Computed values

At the HSE06 level, V(O)–Sr(Hf) in polar orthorhombic HfO₂ (Pca2₁) (charge +1, spin 1/2, on the O site with 3 Hf at a mean 2.10 Å, about C1 symmetry, nucleus: O with 3 Hf at 2.07 to 2.81 Å, 1 O at 2.19 Å and 1 Sr at 2.67 Å, with the most spin) (remark: this charge is never the stable one; the electron may be partly the host's own) shows a p-projected spin magnetization within the atom's PAW sphere of 0.435 electrons.